Calculated properties

BiCO3 (space group R-3m) / r2SCAN+rVV10 / calculated monolayer energy gap 2.87 eV / calculated lowest single-layer direct bandgap 2.93 eV / calculated single-layer band gap including spin-orbit interaction 2.29 eV
Fe0.5Mn0.5Al6 (space group Cmcm), substitutionally disordered alloy / r²SCAN / mean Fe–Al NN distance 2.52 Å / mean Mn–Al NN distance 2.53 Å
SrMgCo2F8 (space group P2/m), (011) surface, ending in half a plane of MgF2 over F, from the bulk band edges / r2SCAN+U / E_vac − E_CBM 2.77 eV
zinc-blende aluminium arsenide, V(As)–Be(Al) center / HSE06 (remark: the host may rearrange around Be_Al–v_As(-2)) / net spin moment at charge -2 0 μB
wurtzite indium mononitride (space group P63mc), H(i) defect / HSE06 / charge-state transition level (+1/0) referenced to the VBM 0.67 eV / charge-state transition level (+1/0) under the CBM 0.00 eV
ZnSnBi2 (space group I-42d), (110) face, Bi termination above ZnSn / r2SCAN+rVV10 / Δz of surface Bi (positive away from the slab center) 0.06 Å
Sb2Se3 (space group C2/m), Se on Sb's site, site 4i at 0.11 0 0.45, in the growth that favours it most / r2SCAN+rVV10 with HSE06 band edges (remark: further charges may be stable) / E_f(q = +1, EF = E_VBM) 0.66 eV / E_f(q = 0, EF = E_VBM) 1.05 eV / E_f(q = -1, EF = E_VBM) 1.25 eV
ordered Ge0.1875Si0.8125 (space group P1), P(Ge) defect, Wyckoff position 1a (0, 0, 0) / r2SCAN with HSE06 band edges (remark: further charges may be stable) / charge-state transition level (+1/0) referenced to the VBM 1.08 eV / charge-state transition level (+1/0) under the CBM 0.03 eV
ScNi2Si2 (space group I4/mmm), (101) face, Sc termination above Ni / r²SCAN / WF 2.91 eV
C12H24Br2FeN24O6 (space group P-1), (1-10) face, O (out of NO2) termination above H (out of 3 H), H, H (out of 3 H), Br (out of BrO), O (out of BrO), 2 H (out of 3 H), 2 H (out of 3 H), H, NO (out of NO2) and C2N, from the bulk band edges / r2SCAN+rVV10 / E_vac − E_CBM 4.45 eV
Cu2HgSnTe2Se2 (space group C2), Mg(Cu) defect / HSE06 / charge-state transition level (+1/0) referenced to the VBM 0.37 eV / charge-state transition level (+1/0) under the CBM 0.00 eV
InGeO3 (space group P-31m), Cl on O's site / DD-RSH-CAM / charge-state transition level (+1/0) referenced to the VBM 4.04 eV / charge-state transition level (+1/0) under the CBM 0.05 eV